DFT (r2SCAN) gives a Ge–H defect pair (Ge_Si–H_i) in 4H-SiC (Si site with quasi-cubic stacking, spin magnetic moments of 0 μB in the +1 charge state and 1 μB in the 0 charge state, with the +1 state in a metastable atomic configuration) (remark: a lower electronic state was found; one charge is never the lowest (negative U); one vibration describes it poorly; from an extrapolated curve; such barriers missed their lab check, and real ones can be far lower) an electron capture barrier Eb (classical, CCD, initial charge state q = +1) of 0.28 eV, an Eb (Marcus), electron capture, q = +1 of 0.22 eV and a non-radiative hole-capture barrier by Marcus theory, starting from charge state 0 of 0.00 eV.

r2SCAN+rVV10 gives the reaction O(surface) + Cl2(g) → 2 Cl(surface) + 1/2 O2(g) on α-Al2O3(1-102) (initially bare) after replacement of 4.1 O/nm² with 2 Cl per O (A = 1.22 nm² per surface cell) (remark: not checked against measurements; a rebuilt layer, which a real surface needn't reach) a ΔEr averaged over coverage from 0 to this value of -0.61 eV.

rev-vdW-DF2 predicts that SiHOCH(CH3)2* on TiSi2(131) (C54 phase, Si/Ti termination, cell with a < b < c) has a shortest interfacial O–Ti bond, adsorbate O to surface Ti of 2.04 Å, a shortest Si(adsorbate)–Si(surface) bond length of 2.37 Å, a shortest interfacial Si–Ti bond, adsorbate Si to surface Ti of 2.83 Å, an internal C-C bond length of the adsorbate of 1.52 Å, a C–O bond length in the adsorbate of 1.46 Å and an O–Si bond length in the adsorbate of 1.82 Å.

LAK on r2SCAN geometries gives an O atom (bonded to 1 In and 3 Zn; to 2 In and 2 Zn without the defect; 3.23 Å from the defect) at interstitial H (charge -1; as H on metal; nearest metals Zn at 1.7 Å, In at 1.9 Å, Zn at 2.8 Å, Zn at 3.0 Å and Zn at 3.4 Å) in amorphous In-Zn oxide (In:Zn = 2:1) (remark: such values missed their lab check; a learned potential made the glass; usually not the lowest form at this charge; includes a lasting rearrangement of the glass; the sign means little, as η is near 1) a ¹⁷O QCC (C_Q) of 1.89 MHz.

r2SCAN ΔSCF gives a Ca–Ge defect pair (Ca_Al–Ge_Al) in AlN (charge 0, atom: Ca with 4 N at 2.18 to 2.24 Å, part of the defect) (remark: such values missed their lab check, which had only other elements) a Ca 2p binding energy minus that of calcium substituting for aluminum in charge state -1 of 0.58 eV, an initial-state contribution to the Ca 2p core-level shift relative to substitutional Ca on the Al site in charge state -1 of 0.57 eV and a final-state screening term in ΔEB(Ca 2p) relative to Ca_Al(q = -1) of 0.01 eV.

r2SCAN+rVV10 gives the band of the Si-N stretch of NH2 bonded to Si (2 modes per cell) at the reacting site before the step N-HfCl(NH2)2* + NH3 → N-Hf(NH2)3* + HCl (earlier: HfCl4 binds at N-H and loses Cl as HCl, then NH3 replaces the grafted group's Cl with NH2, releasing HCl (twice)) on β-Si3N4(0001) (NH2: 6.0 nm⁻², NH: 6.0 nm⁻²) (A_cell = 1.5 nm²) (remark: such values missed their lab check in r2SCAN+rVV10; less sure, as it couples to atoms that were held) an intensity-weighted mean harmonic frequency of 846 cm^-1 and a harmonic wavenumber ν̃ of the deuterated analogue (D instead of H) of 809 cm^-1.

DFT (PBEsol) predicts that a freestanding nanowire (growth direction [110], diameter 0.99 nm) of cubic Ni (Fm-3m, no. 225) (18 atoms per unit cell, T = 300 K, transport along the wire axis, projected onto atomic spheres) has a ballistic conductance projected onto the under-coordinated atoms, normalised to the total of 70.0 %.

DFT (r2SCAN) predicts that a Mg–Sc defect pair (Mg_Hf–Sc_Hf) in monoclinic HfO2 (charge-state-specific ground-state geometry) (remark: the pair may not be bound; not checked against measurements) has a P_min (q = -3, EF at VBM), lowest principal value of the elastic dipole tensor Pij (P > 0 for expansion) of -2.3 eV, an elastic dipole P_mid (intermediate eigenvalue, positive for outward expansion of the crystal), charge -3, EF = VBM of 1.3 eV and a largest principal elastic dipole component, q = -3, Fermi level referenced to and set at the VBM (positive sign for lattice dilation) of 12.9 eV.

DFT (r2SCAN) predicts that an O atom (bonded to 4 Ga; to 3 Ga without the defect; 3.89 Å from the defect) at interstitial H (charge +1; as a hydroxyl; nearest metals Ga at 2.4 Å, Ga at 2.5 Å, Ga at 2.9 Å, In at 3.0 Å and Ga at 3.1 Å) in amorphous In-Ga oxide (In:Ga = 1:5) (remark: such values missed their lab check; a learned potential made the glass; includes a lasting rearrangement of the glass) has a ¹⁷O QCC (C_Q) of 2.93 MHz and an electric-field-gradient (EFG) asymmetry η of 0.33.

RPBE//rev-vdW-DF2 predicts that the reaction Si2H6* → 2 SiH3* on Ni/Si-terminated NiSi(111) precovered with 1.3 iPr-amd per nm² (1.54 nm² cell, iPr-amd: N,N'-diisopropylacetamidinate) (remark: an adsorbed state may be short-lived; the reactant is unbound in this method, so this means little) has an Ea from the adsorbed reactant of 1.18 eV.

RPBE//rev-vdW-DF2 gives the reaction Al(C2H5)(Cp)* → Al(C2H5)* + (Cp)* on Al/Cu-terminated θ-CuAl2(101) (remark: this method puts whole depositions too far uphill) an energy of reaction with all species adsorbed separately of -0.17 eV.

LAK with a full core hole on r2SCAN geometries predicts that the mean spectrum of 64 random O atoms in low-density non-crystalline InGaZnO4 (mass density 4.75 g/cm³) (defect-free model, absolute energies fixed by the experimental peak of ZnO, 1 eV broadening applied) (remark: such values missed their lab check; a learned potential made the glass) has an O K-edge absorption onset at a cross section of 0.25 Mb of 531.65 eV, a center of gravity of the O K-edge absorption from 528 to 548 eV of 538.48 eV and an O K-edge XAS peak position (only peak) of 534.8 eV.

DFT (r2SCAN) predicts that an In atom (neighbours O at 2.08, 2.11, 2.13 and 2.18 Å; H at 1.84 Å; nearest metal Zn at 3.27 Å; 1.84 Å from the defect) at an O vacancy holding one H (charge -1; as H on metal; the missing O was bonded to 4 In; nearest metals In at 1.9 Å, In at 2.1 Å, In at 2.4 Å, In at 2.9 Å and Ga at 3.5 Å) in amorphous mixed oxide of indium, gallium and zinc in the atomic proportions 3:2:1 (remark: not checked against measurements; a learned potential made the glass; it may ionize in a larger cell; metals trap two of the electrons, and in HSE06 such forms are almost never as stable as charge +1; without the cell's charged background, about 0.2 eV higher per unit of positive charge; with the core hole its sign may differ) has an initial-state In 1s core-level shift (CLS) from the mean In binding energy in the defect-free film of 0.04 eV and a change in the atom's initial-state In 1s binding energy on introducing the defect of 0.17 eV.

RPBE//r2SCAN+rVV10 predicts that the reaction O-H* + O-Sb(NMe2)2* → (O)2Sb(NMe2)* + HNMe2 (later ligand exchange; following O-H* + Sb(NMe2)3 → O-Sb(NMe2)2* + HNMe2; the grafted Sb is bonded to one O of the surface) on amorphous SiO2 with 4.1 OH per nm² (1.45 nm² cell) (remark: not checked against measurements; one patch of a glass that a learned potential made) has an energy of reaction to the separated products, best of the sites examined of -0.21 eV.

DFT (r2SCAN) gives an In atom (bonded to 5 O; 3.87 Å from the defect) at an O vacancy holding two H (charge 0; as two H on metals; the missing O was bonded to 4 In; nearest metals In at 2.2 Å, In at 2.2 Å, In at 2.3 Å, In at 2.4 Å and Ga at 3.7 Å) in amorphous oxide of In and Ga in the atomic ratio 2:1 (remark: not checked against measurements; a learned potential made the glass; with the core hole its sign may differ) an initial-state In 1s core-level shift (CLS) from the mean In binding energy in the defect-free film of -0.43 eV and a change in the atom's initial-state In 1s binding energy on introducing the defect of -0.04 eV.

TASK predicts that interstitial H near the interface of pseudomorphic Ge on Si(001) (6.8 Å into Si, measured from interface 1, 2 Si bonds (q = +1), 1 Si bonds (q = -1)) (remark: one site in one model; shallow levels aren't counted) has a defect charge stable across the Ge bandgap of -1 e.

LC-ωPBE-D3(BJ)/SMD//B3LYP-D4 gives the OH⁻-induced splitting of the Si–Si linkage in SiF3-SiH3 (a molecular model of silicon) in water with N(CH3)4⁺ present (3 additional explicit water molecules, 1 M preassociated etchant, alternative associative pathway, not the lowest path found) (remark: this method missed its lab check; rough, as a constrained structure stands in for a saddle) a ΔG‡ at 25 °C (maximum rise in G from the reactants or any prior minimum) of 94.0 kJ/mol.

HSE06 on r2SCAN geometries predicts that an O atom (bonded to 2 Ga and 1 Zn; 3.66 Å from the defect) at interstitial H (charge -1; as a hydroxyl; nearest metals Ga at 2.4 Å, Ga at 2.6 Å, Ga at 2.7 Å, Zn at 3.0 Å and Ga at 3.2 Å) in amorphous oxide of Ga and Zn in the atomic ratio 5:1 (remark: such values missed their lab check; a learned potential made the glass; metals trap two of the electrons; the sign means little, as η is near 1) has a ¹⁷O QCC (C_Q) of -2.79 MHz.

r2SCAN+rVV10 predicts that the etch step F(g) → F (on the site's own Ge), with the surface's Ge-Ge parted (the first reaction of F• near the Ge-Ge back bond of (*Ge)(*GeF)GeF2; once the site has reacted with 1 F2) on Ge(110) terminated with one F per outermost Ge atom (A = 1.36 nm² per surface cell) (remark: this method missed its lab check on barriers; another bond may react more easily; no saddle was found; semilocal DFT tends to lower or remove radicals' barriers) has an activation energy from the initial state of 0.00 eV.

RPBE//rev-vdW-DF2 predicts that RuCl4 adsorbed on Al/Ru-terminated RuAl(110) (remark: the same calculation in rev-vdW-DF2 missed its lab check) has an Ead (negative = bound) of -4.04 eV and a formation energy relative to Ru(s), HCl(g) and H2(g) of -2.32 eV.

DD-PBE0 on HSE06 geometries gives a B–F defect pair (B_Si–F_O) in hafnon (HfSiO4) (charge +1, spin 1/2, about Cs symmetry, nucleus: Hf with 8 O at 2.10 to 2.31 Å, 4.01 Å from the atom with the most spin) a Voronoi spin population of the atom of 0.001 electrons.

ωB97M-V//ωB97X-D3(BJ) predicts that the gas-phase ion-pair formation e⁻ + NbCl4(SMe) → NbCl4⁻ + SMe⁺ (rearranged) + e⁻ (remark: not checked against measurements; unsure, as CCSD(T) disagrees) has a thermochemical reaction threshold ΔE(0 K) of 7.05 eV.

DFT (r2SCAN) predicts that Hf on Ta's site in amorphous TaC (mean over sites) (remark: not checked against measurements; a learned potential made the glass) has a substitutional energy with respect to bulk hafnium and bulk tantalum of -0.62 eV.

DFT (r2SCAN) gives an O atom (bonded to 3 Ga at 1.84 to 2.00 Å) (the 2nd highest in coupling of 3 such) in amorphous Ga2O3 (defect-free, quenched sample 6) (remark: such values missed their lab check; a learned potential made the glass) a ¹⁷O QCC (C_Q) of 5.88 MHz and an electric-field-gradient (EFG) asymmetry η of 0.24.